Zr_Ge-doped rutile-type GeO2 (P42/mnm) at 6.25% Ge-site occupancy (2.2×10^21 cm^-3), periodic array of neutral dopants, at the undoped r2SCAN lattice, no spin-orbit coupling by HSE06 on r2SCAN geometries (remark: not checked against measurements) => host-band free-carrier density normalised to the dopant density 0.00, calculated host Eg without dopants 3.719 eV, energy separation of filled and empty bands in the doped crystal at the calculated k-points 4.052 eV
wurtzite gallium(III) nitride (P6_3mc), Be_Ga–F_i pair, charge -1, Cs symmetry, local vibrational mode: the highest of 7, shared by the defect's Be and F by r2SCAN => harmonic vibrational frequency 813 cm-1, harmonic vibrational frequency with one ¹⁴N atom 2.07 Å from the defect's F replaced by ¹⁵N 812 cm-1
amorphous oxide of In and Ga in the atomic ratio 1:5, In atom (bonded to 6 O; 3.51 Å from the defect) at an O vacancy holding two H (charge 0; as two H on metals; the missing O was bonded to 3 Ga; nearest metals Ga at 2.0 Å, Ga at 2.1 Å, Ga at 2.5 Å, Ga at 3.4 Å and In at 3.5 Å) by HSE06 on r2SCAN geometries (remark: such values missed their lab check, which had only other elements; a learned potential made the glass) => ¹¹⁵In nuclear quadrupole coupling constant (C_Q) 78 MHz
rhombohedral barium titanium oxide (R3m), Ir_Ti defect by HSE06 (remark: a charge may not be stable) => 0–0 transition energy for electron capture starting from charge state 0 2.17 eV, relaxation energy for electron capture in charge state 0 0.88 eV, average phonon energy for electron capture in charge state 0 75 meV, lower limit on the Huang–Rhys factor for electron capture by a center of charge 0 11.7, classical nonradiative multiphonon (NMP) barrier for electron capture in charge state 0 0.48 eV, emission maximum assuming radiative electron capture by a center of charge 0 1.30 eV
gaseous NSi2H6, name: disilylaminyl radical by binary-encounter-Bethe (BEB) theory on G0W0 levels//ωB97X-D3(BJ) (remark: not checked against measurements) => Maxwellian-averaged ionization rate coefficient at an electron temperature of 2 eV 2e-16 m³/s, Maxwellian-averaged ionization rate coefficient at an electron temperature of 3 eV 2e-15 m³/s, Maxwellian-averaged ionization rate coefficient at an electron temperature of 5 eV 1.4e-14 m³/s, Maxwellian-averaged ionization rate coefficient at an electron temperature of 10 eV 7.7e-14 m³/s
amorphous oxide of In and Ga in the atomic ratio 1:2, O atom (bonded to 1 In and 3 Ga at 1.90 to 2.26 Å), defect-free, quenched sample 6 by HSE06 on r2SCAN geometries (remark: such values missed their lab check; a learned potential made the glass; the sign means little, as η is near 1) => nuclear quadrupole coupling constant C_Q of ¹⁷O 1.60 MHz
RuTi (Pm-3m), vacancy-assisted Ge migration, on Ru's site, paired with a vacancy of Ru, rich limits set by the pure elements or spontaneous vacancies, ignoring other compounds by r2SCAN (remark: this method missed its lab check; an upper bound; diffusion in real samples may be far faster) => diffusion activation energy at the equilibrium vacancy concentration under Ru-rich conditions 6.96 eV, diffusion activation energy at the equilibrium vacancy concentration under Ti-rich conditions 5.26 eV
a single Ni adatom at a B step (with a triangular microfacet) of Ag(111) by transition-state theory on r2SCAN+rVV10 (remark: this method missed its lab check on barriers) => hopping rate per path along the step edge, at its foot, at 25 °C 1.2e+07 s⁻¹, hopping rate per path along the step edge, at its foot, at 100 °C 1.4e+08 s⁻¹, hopping rate per path along the step edge, at its foot, at 250 °C 2.2e+09 s⁻¹, hopping rate per path along the step edge, at its foot, at 400 °C 1e+10 s⁻¹